Calculated properties

Al$_{2}$Ni$_{3}$ [Fdd2, No. 43], Co substituting for Ni (site 1 of 2), substitution level 1/18
functional: r²SCAN
ΔE$_{sub}$: 0.79 eV

GaFrSSe [P-1, No. 2], (100) facet, 11.1-Å-thick slab
functional: HSE06
calculated VBM–CBM gap: 3.35 eV

GaPtGe [F-43m, No. 216], Cu substituting for Pt, substitution level 1/8
functional: HSE06
ΔE$_{sub}$: 1.76 eV

Ga$_{3}$In$_{2}$As$_{3}$Sb$_{2}$ [Cm, No. 8], Ge substituting for As (site 1 of 3), substitution level 1/9
functional: LDA
remark: doubtful: it includes the strain energy of another functional's geometry
ΔE$_{sub}$: 0.74 eV

V$_{2}$P [Pnma, No. 62], Nb substituting for vanadium (13-fold site), doped with 6.25% niobium
functional: HSE06
density of states within about 0.4 eV of the Fermi energy: 0.521 states/eV per atom

Zr$_{2}$PS$_{2}$ [R-3m, No. 166], Cl substituting for S, substitution level 1/14
functional: rVV10
density of states within about 0.4 eV of the Fermi energy: 0.351 states/eV per atom

MoHfN [P4/nmm, No. 129]
functional: r2SCAN+rVV10+SOC
ΔE$_{f}$: -1.33 eV per atom

Zn$_{3}$Mg$_{2}$Se$_{5}$ [I-4m2, No. 119], (100) facet, 8.1-Å-thick slab
functional: WC
ionization potential (IP): 5.93 eV

VTaNa$_{2}$Se$_{4}$ [P-6m2, No. 187], (11-20) facet, 3.5-Å-thick slab
functional: HISS
maximum spin magnetic moment on a single atom: 1.965 Bohr magnetons

Ga$_{2}$PAs [P1, No. 1], neutral As self-interstitial, periodic cell with 32 atoms
functional: PBEsol
calculated largest E$_{g}$ near the Fermi energy: 0.234 eV
calculated energy separation between the highest filled and lowest empty states: 0.000 eV
measured: undoped GaP0.5As0.5 (alloy, F-43m): band gap = 2.05 eV

BiAs$_{2}$S$_{4}$ [P1, No. 1]
functional: LDA
calculated largest E$_{g}$ near the Fermi energy: 0.929 eV
calculated energy separation between the highest filled and lowest empty states: 0.929 eV

ScPtAg [P21/m]
functional: HSE12+SOC
density of states within about 0.4 eV of the Fermi energy: 0.370 states/eV per atom

InSeO₃F [#2]
functional: PBEsol
length of lattice vector a: 4.173 Å
b: 6.252 Å
c: 6.593 Å
density ρ: 5.127 g/cm³
mean nearest-neighbour (NN) spacing: 1.849 Å
minimum interatomic distance: 1.692 Å

Au$_{4}$Pd$_{4}$Ba$_{3}$ [I-42m, No. 121], neutral Au antisite on the Pd site, 33-atom cell, chemical potentials of the pure elements
functional: SevenNet-l3i5 (machine-learned potential)
energy of formation: -0.19 eV

AlPtRhMn [F-43m, No. 216], (110) facet, 6.4-Å-thick slab
functional: PBEsol
surface energy: 1.91 J/m2

Al$_{4}$CoTi [Amm2, No. 38]
functional: PBEsol
density of states within about 0.2 eV of the Fermi energy: 0.585 states/eV per atom

Fe$_{2}$BaH$_{6}$ [P6/mmm, No. 191]
functional: HISS
magnetic moment per atom: 0.62 μB per atom

TaGe$_{2}$ [P3$_{2}$12, No. 153], Bi substituting for Ge, substitution level 1/18
functional: BLYP
density of states within about 0.4 eV of the Fermi energy: 0.329 states/eV per atom

Fe7Co2 [P-3m1], (0001) surface, 21.8 Å film
functional: HSE06
calculated VBM–CBM gap: 0.00 eV

AlMn$_{2}$Si [P4/mmm, No. 123], (110) facet, 6.1-Å-thick slab
functional: HSE06
calculated VBM–CBM gap: 0.00 eV

Al$_{5}$Ga$_{3}$As$_{6}$Sb$_{2}$ [Cm, No. 8], Sn substituting for Sb (next to 3 Al and 1 Ga), substitution level 1/6
functional: HSE06
remark: doubtful: it includes the strain energy of another functional's geometry
ΔE$_{sub}$: 1.22 eV

Nb$_{7}$TaAs$_{3}$P$_{5}$ [C2, No. 5]
functional: r2SCAN+rVV10
calculated energy separation between the highest filled and lowest empty states: 0.000 eV

InSn3Bi [P21/m], (010) surface, 6.0 Å film
functional: PBEsol+D3(BJ)
density of states within about 0.2 eV of the Fermi energy: 0.450 states/eV per atom

PdBaO$_{3}$ [C2/m, No. 12], (100) facet, 9.7-Å-thick slab
functional: HISS
calculated VBM–CBM gap: 4.15 eV

Y$_{4}$AsP$_{2}$ [P2$_{1}$/m, No. 11], Ta substituting for Y (next to 4 P), substitution level 1/16
functional: TASK
density of states within about 0.4 eV of the Fermi energy: 0.481 states/eV per atom

Cu$_{2}$AuMg [I4/mmm, No. 139]
functional: OFR2
density of states within about 0.2 eV of the Fermi energy: 0.296 states/eV per atom
average Fermi velocity: 10.88 10⁵ m/s

GeTe [C2/m, No. 12]
functional: LDA
density of states within about 0.4 eV of the Fermi energy: 0.319 states/eV per atom

TiNi2Cu [P4/mmm], (110) surface, 4.3 Å film
functional: r²SCAN
density of states within about 0.2 eV of the Fermi energy: 0.513 states/eV per atom

ZnCoIr$_{2}$ [I-4m2, No. 119], (100) facet, 3.7-Å-thick slab
functional: HSE06
remark: doubtful
work function Φ: 3.83 eV

Ni$_{5}$Fe$_{2}$ [C2/c, No. 15], (100) facet, 10.9-Å-thick slab
functional: PBEsol
density of states within about 0.2 eV of the Fermi energy: 1.116 states/eV per atom
spin polarisation near the Fermi level: -62.26 %
maximum spin magnetic moment on a single atom: 2.734 Bohr magnetons

GaSnCsF$_{6}$ [P1, No. 1], neutral H interstitial defect, periodic cell with 27 atoms
functional: SCAN+rVV10
net spin magnetisation per cell: 1 Bohr magnetons
maximum spin magnetic moment on a single atom: 0.367 Bohr magnetons

Sc$_{5}$CO$_{5}$ [C2/m, No. 12]
functional: r²SCAN
length of lattice vector a: 10.04 Å
b: 4.388 Å
c: 6.289 Å
density ρ: 4.010 g/cm³
mean nearest-neighbour (NN) spacing: 2.165 Å
β (conventional cell): 108.8 °